First-principles data

## tungsten disulfide, recoiling S atom, 2H polytype, bonded to 3 W, 150-atom cell at 0 K, at r2SCAN+rVV10's lattice, kicked about 3° off [10-10], 65° from pointing at a bonded neighbour, on a line that passes 1.4 Å from the W atom 3.7 Å ahead, one trajectory after a recoil of 24.8 eV
HSE06 on r2SCAN geometries results
remark: not checked against measurements
energy stored in the relaxed damage: 6.62 eV

## boron nitride, recoiling B atom, hexagonal BN structure, bonded to 3 N, 192-atom cell at 0 K, at r2SCAN+rVV10's lattice, kicked about 3° off [10-10], 59° from pointing at a bonded neighbour, on a line that passes 0.1 Å from the N atom 2.9 Å ahead, one trajectory after a recoil of 67.5 eV
RPBE on r2SCAN geometries results
remark: not checked against measurements
energy stored in the relaxed damage: 8.90 eV